Calculated properties

Crystal & Space group & experiment & Theory & r2SCAN gap without SOC [eV] \\
\hline
C12H20S6 & I41/a & - & r2SCAN & 3.70 \\
BaMgSbH & P3m1, trigonal & - & r2SCAN & 2.05 \\
Ba$_2$ScNbS$_6$ & R$\bar{3}$m, rhombohedral & - & r2SCAN & 0.19 \\
TlZnSbF$_6$ & P3, trigonal & - & r2SCAN & 4.55 \\
K$_2$BaHg$_2$Se$_4$ & C2/m, monoclinic & - & r2SCAN & 1.05 \\
Ca$_2$Si$_5$N$_8$ & Cc, monoclinic & optical gap = 4.44 eV (monoclinic) & r2SCAN & 3.80 \\
SiAs$_2$ & Pnma, orthorhombic & - & r2SCAN & 0.86 \\
InGaGeF6 & P3m1 & - & r2SCAN & 3.60 \\
ordered Hg$_{0.5}$Zn$_{0.5}$Se & Pna2$_1$, orthorhombic & - & r2SCAN & 0.55 \\
TlPSe2S & Immm & - & r2SCAN & 1.27 \\
Na3LiZn2H8 & P-3m1 & - & r2SCAN & 4.58 \\
C$_{18}$H$_{20}$N$_6$O$_6$ & P$\bar{1}$, triclinic & - & r2SCAN & 3.21 \\